Simulation summary

At the PBEsol on r2SCAN geometries level, molybdenum diffusing by the vacancy mechanism in Hf (P63/mmc) (substitutional on the Hf site, paired with V_Hf) (remark: not checked against measurements) shows an E_m in the (001) plane of 0.63 eV, an upper bound on the migration barrier for three-dimensional diffusion of 0.70 eV, a highest transition-state energy among the impurity hops, referenced to the ground-state impurity–vacancy complex of 0.63 eV and an impurity–vacancy binding energy (positive if attractive) of 0.12 eV.
According to DFT (r2SCAN), Si at the Σ11 (113)[1-10] symmetric tilt grain boundary in bcc W (substituting for W, 3.0 solute atoms per nm²) has a nearest-neighbor Si-W distance (shortest) of 2.50 Å, a Bader-analysis charge state of the silicon solute (negative = electrons gained) of -0.50 e and a solute-induced expansion normal to the boundary (relative to the clean boundary) of -0.17 Å.